First-principles data

The (110) surface of CsCl-type LiAg (space group Pm-3m, #221) (6.7 Å slab) was studied in PET-OMat-S (machine-learned potential), where its γ_surf equals 0.61 J/m^2.

In the lab, Fe2TeO6 (P42/mnm) shows an ordered moment of 4.2 μB (tetragonal, for Fe, neutron diffraction). trirutile iron tellurate was studied in DFT-PBE (remark: not the ground state), where its DOS near E_F (about ±0.4 eV) equals 0.484 states/eV per atom, its degree of spin polarisation around E_F equals -41.55 % and its maximum site-projected spin moment equals 2.432 μB.